1. PbMnTeO₆ (P312, #149): revTPSS (remark: not the ground state) net spin moment 0.33 μB/atom
2. SnAuPt₇ (Imm2, #44): SCAN+rVV10 formation enthalpy -0.11 eV per atom
3. Ga₂CdAsPO₇ (R3, #146): DFT-r2SCAN V/N 14.6 A^3/atom
4. Ge₃Bi₂S₆ (R3m, #160), at 0.5 GPa: LAK D(E) averaged from about 0.4 eV below to about 0.4 eV above E_F 0.173 states/eV per atom
5. manganese mononitride (I4/mmm, #139): WC net spin moment 0.00 μB/atom
6. Pt₃Ta (Pm3̄m, #221), -2% biaxial strain in the (110) plane: optB88-vdW D(E) averaged from about 0.2 eV below to about 0.2 eV above E_F 1.136 states/eV per atom, Fermi velocity averaged over the Fermi surface 2.579 10⁵ m/s
7. GaPtNb (P6̄2m, #189): PET-OMAD-S (machine-learned potential) K_0 190 GPa
8. Al₅W (R32, #155), -2% biaxial strain in the (10-10) plane: DFT-HSE06 D(E) averaged from about 0.2 eV below to about 0.2 eV above E_F 0.226 states/eV per atom, strain energy 11.00 meV atom⁻¹, average of the two in-plane principal stresses (tension taken as positive) -5.717 GPa